Compound & Space group & System & Theory & Remark & Result \\
\hline
an isolated pair of neutral B and Cu atoms & - & lowest electronic state found, relative to the separate atoms & scalar-relativistic MP2 & not checked against measurements & interatomic potential at 0.8 Å 53.41 eV; interatomic potential at 0.9 Å 31.58 eV; interatomic potential at 1 Å 18.88 eV; interatomic potential at 1.1 Å 10.98 eV; interatomic potential at 1.2 Å 5.668 eV; interatomic potential at 1.3 Å 2.178 eV \\
Si(100)-(2×1), with one H on each dimer atom & - & reaction Si-H* + B2H6 → Si-B2H5* + H2, 1.18 nm² cell & ωB97M-V//r2SCAN+rVV10 & not checked against measurements; other bonds change too; the gaseous product is hardly bound there & reaction energy from the separated reactants to the adsorbed products 1.19 eV \\
1T-hafnium disulphide & - & H in an interstitial position & r2SCAN+rVV10 & - & d$_{min}$(H–S), q = +1 1.34 angstrom; d$_{min}$(H–Hf), q = -1 2.01 angstrom \\
OH-containing amorphous SiO$_{2}$ (OH/Si molar ratio 1/6, cell composition Si$_{36}$O$_{75}$H$_{6}$) & - & one Ne atom, at one cell's lowest site, centred 3.03 Å from the nearest atom of the undisturbed glass, closest contact Ne to O 3.04 Å & r2SCAN on r2SCAN+rVV10 geometries & not checked against measurements; the glass is a bond-switching model & solution energy (relative to the free gas, negative if bound) -0.07 eV \\
gas-phase reaction TiCp(NMe2)3 → TiCp(NMe2)2 + NMe2 & - & - & PBE0-D3(BJ) & not checked against measurements & bond dissociation enthalpy (BDE) at 298 K 256.2 kJ/mol; reaction entropy ΔS$_{r}$ (298 K, 1 bar) 202 J/(mol K) \\
hexagonal rhodium monoboride & - & - & RPBE & not checked against measurements & electron-phonon coupling parameter 0.163; transport e-ph coupling strength in the a direction, λ$_{tr}$,a 0.183; transport electron-phonon coupling strength λ$_{tr}$ for current along c 0.156; Allen-Dynes logarithmic average phonon frequency 22.9 meV \\
clean (0001) surface of ruthenium & - & F atom (bonded to Hf, and to Ru of the surface; one of 3 alike) of intact adsorbed HfF4, coverage 0.99 per nm² & PBEsol ΔSCF on r2SCAN+rVV10 geometries & not checked against measurements & F 1s CLS vs. Hf-bonded F in gas-phase HfF$_{4}$ (WF of the adsorbate-free surface added) -3.39 eV \\
gaseous SnH(OH)2 & - & name: hydridodihydroxotin & CCSD(T)//ωB97X-D3(BJ) & not checked against measurements & vertical ionization energy 8.57 eV; adiabatic ionization energy 7.63 eV; vertical electron affinity 1.74 eV; EA_ad 2.43 eV; vertical detachment energy of the anion 3.17 eV \\
a-InGaZnO$_{4}$ obtained at a quenching rate of 3 K ps⁻¹ & - & metal atom (of those within 4 Å) whose 1s level changes most at interstitial H (charge +1) & LAK on r2SCAN geometries & such values missed their lab check; a learned potential made the glass; most sites include a lasting rearrangement of the glass & mean absolute ⁶⁷Zn quadrupolar coupling constant C_Q over 6 sites where that atom is Zn 26.4 MHz; smallest absolute ⁶⁷Zn quadrupole coupling constant C_Q among 6 sites occupied by Zn 17.1 MHz; ⁶⁷Zn NMR quadrupolar coupling magnitude abs(C_Q), highest of 6 Zn sites 44.5 MHz; SD (1σ) of abs(C_Q) for ⁶⁷Zn over 6 Zn sites 9.8 MHz \\
free-standing (001) slab of polar orthorhombic (Pca21) ZrO$_{2}$ with 6 cation layers & - & polar axis c, at -3% biaxial strain, with 1 × (OH⁻ added on the positive face and H⁺ added on the negative face) per 25 Å² cell & HSE06 on r2SCAN+rVV10 geometries & not checked against measurements; sensitive to the arrangement of H & vacuum level offset ΔE$_{vac}$ (positive polar face minus negative polar face) -0.70 eV \\
non-crystalline In–Ga–Zn oxide with [In]:[Ga]:[Zn] = 1:1:2 & - & Zn atom (bonded to 4 O; 2.83 Å from the defect) at an O vacancy holding one H (charge +1; as H on metal; the missing O was bonded to 1 In and 2 Zn; nearest metals Zn at 1.8 Å, In at 2.0 Å, Zn at 2.8 Å, Zn at 2.9 Å and Zn at 3.0 Å) & DFT-r2SCAN & not checked against measurements; a learned potential made the glass; without the cell's charged background, about 0.2 eV higher per unit of positive charge; with the core hole its sign may differ & Zn 1s BE shift (initial state only) vs. mean Zn BE of the defect-free film 0.44 eV; initial-state zinc 1s core-electron binding energy minus that of the same atom without the defect 0.32 eV \\
hafnium orthosilicate & #141 & vacancy–B complex (Vac$_{O}$–B$_{Si}$), in its lowest form at each charge & DFT-r2SCAN & the supercell may bias an open shell's anisotropy; not checked against measurements & algebraically smallest eigenvalue of P$_{ij}$, the elastic dipole tensor, in the 0 charge state (positive if the crystal expands) -12.2 eV; second-largest principal component of the elastic dipole tensor for charge state 0 (positive if the defect expands the lattice) -7.8 eV; highest principal component of the elastic dipole tensor, P$_{max}$ (charge state 0, positive for expansion of the host) -3.6 eV \\
titanium disilicide & #70 & free-standing (001) slab, 1.07 nm thick,, with a the shortest axis and c the longest, 5 atomic layers, with 5.1 N atoms/nm² adsorbed in an ordered layer on the top face, 300 K, current along [100] & RPBE on rescaled r2SCAN geometries & not checked against measurements & ballistic conductance per unit width for a Fermi level shift of -0.2 eV 6.41 G₀/nm; ballistic conductance per unit width for a Fermi level shift of -0.1 eV 5.34 G₀/nm; ballistic conductance per unit width for a Fermi level shift of +0.1 eV 6.86 G₀/nm; ballistic conductance per unit width for a Fermi level shift of +0.2 eV 7.92 G₀/nm \\
polar ZrO$_{2}$ (Pca2_1, No. 29) with 12.5% overall cation-site Y occupancy built up by successively filling adjacent cation layers parallel to the bc plane and 3.12% of the O positions left empty to compensate & - & stress-free, Zr28Y4O62 cell, single domain, axis 1 the long one and 3 along the polarization as counted from fluorite & DFT-HSE06 & not checked against measurements; the polar phase is strongly distorted & elastic stiffness coefficient c11 (Voigt notation) 321 GPa; elastic stiffness coefficient c22 (Voigt notation) 402 GPa; elastic stiffness coefficient c33 (Voigt notation) 389 GPa; elastic stiffness coefficient c23 (Voigt notation) 124 GPa; elastic stiffness coefficient c13 (Voigt notation) 96 GPa; elastic stiffness coefficient c12 (Voigt notation) 115 GPa \\
wet-etch step in which aqueous OH⁻ and N(CH$_{3}$)$_{4}$⁺ together break the Si-O bond of the SiO$_{2}$ model Si(OH)$_{2}$F-OSiH$_{3}$ & - & 3 further explicit waters, etchant at 1 mol/L, its parts already together, associative path & r2SCAN-D4/SMD//B3LYP-D4 & this method missed its lab check; the change with temperature is unreliable & log10 k (Eyring, per bond, k in s⁻¹, 80 °C, 1 M preassociated etchant) 5.1 \\
FSG (SiOF) with 7 at.% F (modeled as Si$_{36}$F$_{8}$O$_{68}$) & - & one Cl2 molecule, at one cell's bottleneck, in a ring of 11 Si and 11 O atoms, centred 2.14 Å from the nearest atom of the undisturbed glass, closest contact Cl to O 2.73 Å, at the transition state & r2SCAN+rVV10 & the glass is a bond-switching model & highest harmonic vibrational wavenumber of the guest in the rigid glass 560 1/cm; 2nd highest harmonic frequency of the guest (host atoms fixed) 210 1/cm; harmonic vibrational frequency of the guest's 3rd highest mode with the glass atoms frozen 180 1/cm; 4th highest harmonic frequency from the guest-only partial Hessian 160 1/cm; 5th highest harmonic frequency from the guest-only partial Hessian 100 1/cm \\
amorphous Ga-Zn-O with Ga:Zn = 1:1 & - & O atom (bonded to 2 Ga and 2 Zn at 1.82 to 2.39 Å), defect-free, quenched sample 1 & DFT-r2SCAN & such values missed their lab check; a learned potential made the glass & oxygen-17 quadrupolar coupling C_Q -4.27 MHz; EFG asymmetry parameter η 0.86 \\
alpha-quartz silicon dioxide & - & C on the O site, net spin 1 μB at charge -1 and 0 μB at charge -2 & HISS & such values missed their lab check & ΔE$_{rel}$ at q = -1, initial geometry q = -2 1.89 eV; ΔE$_{rel}$ at q = -2, initial geometry q = -1 2.43 eV \\
gaseous MoFCl4⁺ & - & singlet, cation of: tetrachlorofluoromolybdenum & ωB97X-D3(BJ) & - & Hirshfeld charge of the molybdenum atom 0.88 e; Hirshfeld charge of the fluorine atom -0.15 e; lowest Cl Hirshfeld atomic charge 0.03 e; highest Hirshfeld charge on any Cl atom 0.08 e \\
Ir(111) with a terrace O coverage of 1.0 nm⁻² & - & etch step *IrO + *O → IrO2(g) (the Ir is an adatom, and takes O from the terrace), 1.02 nm² cell & RPBE//r2SCAN+rVV10 & not checked against measurements; a higher saddle may lie on the way; the open-shell product is less sure & effective activation energy E$_{a}$,eff (largest uphill climb from any state to a later one, desorption included) 3.04 eV \\
non-crystalline In–Ga–Zn oxide with [In]:[Ga]:[Zn] = 5:1:6 & - & O atom (bonded to 2 In and 1 Zn; to 2 In and 2 Zn without the defect; 3.58 Å from the defect) at interstitial H (charge -1; as a hydroxyl; nearest metals In at 2.5 Å, In at 2.6 Å, Zn at 2.6 Å, Zn at 2.7 Å and In at 2.9 Å) & DFT-r2SCAN & not checked against measurements; a learned potential made the glass; it may ionize in a larger cell; metals trap two of the electrons, and in HSE06 such forms are almost never as stable as charge +1; includes a lasting rearrangement of the glass; without the cell's charged background, about 0.2 eV higher per unit of positive charge; with the core hole its sign may differ & O 1s BE shift (initial state only) vs. mean O BE of the defect-free film -0.18 eV; initial-state oxygen 1s core-electron binding energy minus that of the same atom without the defect -0.02 eV \\
gas-phase reaction MoO2Br2 + Si(OH)(NH2)3 → MoO(OSi(NH2)3)(OH)Br2 & - & second reactant: a molecular model of a silanol on nitride; surface modeled: silicon nitride & transition-state theory with Eckart tunneling on ωB97M-V//ωB97X-D3(BJ) & not checked against measurements; another of the model's groups binds in the highest saddle, which may lie too low; part of the path wasn't followed, so the barrier may be higher & log10 k$_{HPL}$ at 100 °C (k in cm³/molecule/s) -18.6; log10 k$_{HPL}$ at 200 °C (k in cm³/molecule/s) -18.3; log10 k$_{HPL}$ at 300 °C (k in cm³/molecule/s) -18.1; log10 k$_{HPL}$ at 400 °C (k in cm³/molecule/s) -17.9 \\
C interstitial in a stack of monoclinic HfO$_{2}$(010) between two TiN(001) electrodes & - & 2.1 Å from the electrode's outer plane at interface 1, 9.4×10¹³ per cm² & DFT-PBEsol & one site in one model; the defect moves or rebonds away from this site; includes another atom's leaving its site; includes a wider rearrangement of the stack; not checked against measurements & formation energy at the electrode's Fermi level (against graphite) -0.09 eV \\
Mn–Re pair (neutral atoms, isolated) & - & lowest electronic state found, relative to the separate atoms & scalar-relativistic PBE0 & not checked against measurements & interatomic potential at 0.7 Å 686.1 eV; interatomic potential at 0.8 Å 381.4 eV; interatomic potential at 0.9 Å 218.0 eV \\